{"compound": "Ge7P6Zn3", "space_group": "P-4m2", "method": "DFT-HSE06", "calculated electronic band gap [eV]": 0.52}